Computed values

Compound & Symmetry & Functional & Result \\
\hline
Bi1 In1 O3 & R3c & r2SCAN meta-GGA & gap slope with pressure -13.8 meV/GPa; calculated gap slope with log volume 1.15 eV; hydrostatic bulk modulus 83.1 GPa \\
P2 Pt1 Th2 & P6₃/mmc & r2SCAN meta-GGA & reflectance (450 nm) 32 %; reflectance (550 nm) 38 %; reflectance (633 nm) 47 %; reflectance (650 nm) 49 % \\